| compound | space group | functional | result |
|---|---|---|---|
| Sr7SnN6 | Pbcn | r²SCAN | electron mass (along b) 0.27 m_e; electron mass (along c) 0.29 m_e; electron mass (along a) 0.29 m_e |
| Ba2BePaS5 | P2_1 | r2SCAN+rVV10 | electron mass (along b) 0.56 m_e; electron mass (along a) 0.73 m_e; electron mass (normal to the ab plane) 1.3 m_e |
| C6H10S | C2/c | r2SCAN+rVV10 | electron mass (along b) 0.78 m_e; electron mass (at 9° from [10−1]) 1.4 m_e; electron mass (at 25° from [101]) 2.4 m_e |
| Sr2MnMoO6 | C2/c | r2SCAN+U | electron mass (along b) 0.82 m_e; electron mass (along c) 0.83 m_e |
| C2H7N7O3 | Fdd2 | r2SCAN+rVV10 | electron mass (along a) 3.2 m_e; electron mass (along b) 7.1 m_e; electron mass (along c) 13 m_e |
| GdLuCu2O2S2 | P4mm | r²SCAN | electron mass (in the ab plane) 0.29 m_e; electron mass (along c) 0.57 m_e |
| Ca2YW2O8(AsO4) | I4_1/a | r²SCAN | electron mass (in the ab plane) 2.2 m_e; electron mass (along c) 8.1 m_e |
| CrVCl4 | C2/c | r2SCAN+U | electron mass (along b) 1.9 m_e; electron mass (along a) 2.0 m_e; electron mass (normal to the ab plane) 18 m_e |